Calculated properties

Q: What does PET-OMAD-S+D3(BJ) (machine-learned potential) give for HfSi5N8 (space group #6)?
A: The formation energy is -1.27 eV per atom.

Q: What does DFT-LDA give for W3ReS4Se4 (space group #156) (remark: doubtful: it includes the strain energy of another functional's geometry)?
A: The formation energy is -0.68 eV per atom.

Q: What does MACE-MPA-0 (machine-learned potential) give for Al2YScO6 (space group #156)?
A: The formation energy is -3.03 eV per atom.

Q: What does DFT (PBEsol) give for Bi5Sb3Se12 (space group #6)?
A: The formation energy is -0.32 eV per atom.

Task: estimate the r2SCAN meta-GGA result for YSc2Ga3N6 (space group #8).
Answer: formation energy -1.07 eV per atom

Q: What does DFT (PBEsol) give for KMgSb (space group #129)?
A: The formation energy is -0.60 eV per atom.

Task: estimate the PET-OMAD-S+D3(BJ) (machine-learned potential) result for CuGaCl4 (space group P2/m).
Answer: formation energy -0.89 eV per atom

Task: estimate the DFT (PBE) result for NiCu (space group #65).
Answer: formation energy 0.07 eV per atom

Task: estimate the PBE+D3(BJ) result for As2O2BrI (space group #99).
Answer: formation energy -0.75 eV per atom

Task: estimate the rSCAN result for SrAl2TiO6 (space group #155).
Answer: formation energy -3.06 eV per atom

Task: estimate the DFT (PBEsol) result for Al6P5As (space group Pm).
Answer: formation energy -0.55 eV per atom

Task: estimate the DFT-LDA result for Lu2GaAlO6 (space group C2/m).
Answer: formation energy -3.40 eV per atom

Q: What does DFT-LDA give for Bi3SbSe6 (space group #160)?
A: The formation energy is -0.30 eV per atom.

Q: What does DFT-LDA give for Ge2Si (space group #139) (remark: doubtful: it includes the strain energy of another functional's geometry)?
A: The formation energy is 0.40 eV per atom.

Task: estimate the r2SCAN+SOC result for SiGe (space group #194) (remark: doubtful: it includes the strain energy of another functional's geometry).
Answer: formation energy 0.47 eV per atom

Task: estimate the rev-vdW-DF2 result for tungsten triselenide (WSe3) (space group #130).
Answer: formation energy 0.00 eV per atom

Task: estimate the MACE-MPA-0 (machine-learned potential) result for Pb2BiTaO6 (space group #148).
Answer: formation energy -1.90 eV per atom

Task: estimate the DFT (PBE) result for ScSn2TaO6 (space group #25).
Answer: formation energy -2.32 eV per atom

Q: What does PET-OMAD-S (machine-learned potential) give for Mg2YCSb (space group P4/mmm)?
A: The formation energy is -0.43 eV per atom.

Task: estimate the DFT (PBE) result for AgCuNiAl (space group #216).
Answer: formation energy -0.13 eV per atom

Q: What does DFT (PBE) give for Ge7Si5 (space group C2) (remark: doubtful: it includes the strain energy of another functional's geometry)?
A: The formation energy is 0.04 eV per atom.

Q: What does DFT (PBE) give for KLiAgI3 (space group #25)?
A: The formation energy is -1.08 eV per atom.

Task: estimate the rev-vdW-DF2 result for SnMoTe4 (space group P-6m2).
Answer: formation energy -0.07 eV per atom

Task: estimate the DFT (PBE) result for MnFe2 (space group #164).
Answer: formation energy 0.07 eV per atom